[PBEsol] orthorhombic AlCuMg₂ (Amm2): ΔEf = -0.04 eV/atom
[PBEsol] tetragonal AlGaBaTe₄ (P4/nbm): ΔEf = -0.82 eV/atom
[LDA] InTlSe2 (R3m): ΔEf = -0.36 eV/atom
[PET-OMat-S (machine-learned potential)] monoclinic Al₆GaN₃As₄ (C2/m): ΔEf = -0.42 eV/atom